First-principles data

Calculations on an O atom (bonded to 1 In and 3 Zn; 3.20 Å from the defect) at an O vacancy (charge 0; the missing O was bonded to 3 In; nearest metals In at 1.8 Å, In at 1.9 Å, In at 2.3 Å, Zn at 3.1 Å and Zn at 3.2 Å) in amorphous In-Zn mixed oxide with a molar In-to-Zn ratio of 1:5 with DFT-r2SCAN (remark: such values missed their lab check; a learned potential made the glass) yield a quadrupole coupling C_Q of ¹⁷O of 1.92 MHz and a field-gradient asymmetry η of 0.41.
With HSE06 on r2SCAN geometries, we obtain for an O atom (bonded to 2 In and 1 Ga at 1.94 to 2.11 Å) in a-InGaZnO (In:Ga:Zn = 2:2:1) (quenched sample no. 8, free of defects) (remark: such values missed their lab check; a learned potential made the glass) a quadrupole coupling C_Q of ¹⁷O of 3.32 MHz.